OH-terminated α-cristobalite SiO2(101) bearing 4.9 single Si–OH groups per square nanometer, O atom (in C6H20HfN3O3Zr; bonded to Hf and Zr) of the adsorbed product of the step Hf-O-H* + Zr(NMe2)4 → Hf-O-Zr(NMe2)3* + HNMe2 (earlier: HfCl4 binds at O-H and loses Cl as HCl, then H2O replaces the grafted group's Cl with OH, releasing HCl (three times)), at a coverage of 0.61/nm²
functional: PBEsol ΔSCF on r²SCAN+rVV10 geometries
remark: its lab check passed, but had no case like this; the product may have lower forms
O 1s XPS peak position on a binding-energy scale zeroed at the adsorbate-free surface's vacuum level and calibrated with one measured line: 535.61 eV
E_B(O 1s) − E_B(substrate O 1s): -2.33 eV

amorphous Al2O3 surface at a coverage of 7.2 OH per nm², surface O atom (bonded to Al, and to Ta of the adsorbate; level with the adsorbate-free surface's top heavy atom) beside intact adsorbed TaCl5, at a coverage of 0.90/nm²
functional: HSE06 ΔSCF on r²SCAN+rVV10 geometries
remark: its lab check passed, but had no case like this; one small patch, and a learned potential made the glass; the surface is metastable, as it has a lower form; a bond of the surface opens
O 1s XPS peak position on a binding-energy scale zeroed at the adsorbate-free surface's vacuum level and calibrated with one measured line: 535.27 eV
E_B(O 1s) − E_B(substrate O 1s): -0.72 eV